Computed values

compound & functional & remark & nearest-neighbor Cl distance at the lowest-energy site [Å] & adsorption height at the most stable site, measured from the clean surface's topmost atom [Å] & Bader charge at the most stable site [e] & magnitude of the adatom's Hirshfeld magnetic moment (spin only) at the lowest-energy site [μ_B] \\
\hline
single Ru atom adsorbed on the Cu(100) surface at 1/4 ML Cl coverage & r²SCAN+rVV10 & the added element's arrangement is assumed & 2.33 & 0.12 & 0.40 & 1.84 \\